Simulation summary

1. orthorhombic La2Sb (space group Pnnm, No. 58): GGA-PBE magnetization M 0.00 Bohr magnetons per atom
2. orthorhombic SrThIr (space group Cmcm, No. 63): r2SCAN+rVV10 V/N 32.1 Å³ per atom
3. Pd3Rh on Ir(111) at 200 °C and +2% strain: VASP (RPBE) d-band centre position Ed -1.99 eV, minimum exchange energy with the second layer 0.09 eV, E_ads(CO) -1.67 eV, CO–metal stretching vibration frequency in the atop geometry 478 1/cm, stretching frequency ν(C–O) for top-site CO 2021 1/cm
4. Si: silicon with 1 Ga added and 3 Si removed, structure 73d0b1: our DFT code (PBEsol) energy change from the start 0.00 eV